Simulation summary

Crystal & Case & Functional & Shortest bond from adsorbate Co to surface Co [Å] & Smallest bond length between Co of the adsorbate and Si of the surface [Å] & Smallest bond length between N of the adsorbate and Co of the surface [Å] & Smallest bond length between C of the adsorbate and Co of the surface [Å] & Largest Co-N bond length inside the adsorbate [Å] & Largest C-N bond length inside the adsorbate [Å] \\
\hline
Co(Me-amd)2 adsorbed on Si-terminated CoSi2(111) precovered with 6.1 Co per nm² & 1.49 nm² cell, Me-amd: N,N'-dimethylacetamidinate & rev-vdW-DF2 & 2.44 & 2.48 & 1.94 & 2.04 & 2.02 & 1.48 \\